triclinic Cl12NiTa2 (space group P-1) / GGA-PBEsol / harmonic average of the effective mass of holes over crystal directions 3.722 m₀ / largest atomic spin magnetic moment 1.421 Bohr magnetons
rhombohedral Cd7STe6 (space group R3m), biaxially strained by -0.5% in the (0001) plane / HSE / computed band gap 1.2 eV
orthorhombic Cu2In3Sn (space group Cmmm) / GGA-PBEsol / average volume per atom 21 A^3/atom
Sr3SiO (space group Pnma) / LDA (remark: doubtful: the gap is so narrow that the bands may be inverted) / harmonic average of the effective mass of holes over crystal directions 0.129 m₀
monoclinic Ca2F8Ge (space group C2/m) / r²SCAN / average volume per atom 13 A^3/atom
TiRuBr6 (space group P-31m), +0.5% biaxial strain in the (0001) plane / HLE17 / computed band gap 0.8 eV
tetragonal Au2Ba4CNRh2 (space group I4/mmm) / GGA-PBEsol / ΔEf -0.5 eV per atom
rhombohedral I6In2LaNa (space group R3), -3% [0001] uniaxial strain / GGA-PBEsol / average volume per atom 43 A^3/atom
Mn2Fe3Ni5 (space group P4/mmm) / r²SCAN (remark: doubtful: it relaxed to a cell whose proportions differ from the given one's by over 8%) / net spin moment 2.0 μB/atom
monoclinic bismuth(III) telluride (space group C2) / rev-vdW-DF2 (remark: doubtful: the gap is so narrow that the bands may be inverted) / effective mass of electrons 0.08 m₀; vs lab value: Bi2Te3 (tetradymite, R-3m): electron mass 0.58 m_e (density-of-states)
MnNi6Ga (space group P4/mmm), -1.6% uniaxial strain along [001] / GGA-PBEsol / unit cell dimension a 3.549 angstrom / c-axis lattice parameter 6.875 angstrom / ρ 9.145 g/cc / mean nearest-neighbour distance 2.466 angstrom / shortest Ni nearest-neighbour distance 2.462 angstrom / distance from Ni to its farthest first-shell neighbor 2.509 angstrom
cubic AgRh7 (space group Fm-3m), biaxially strained by -1.2% in the (001) plane / PET-MAD-S 1.6 (machine-learned potential) / average volume per atom 14 A^3/atom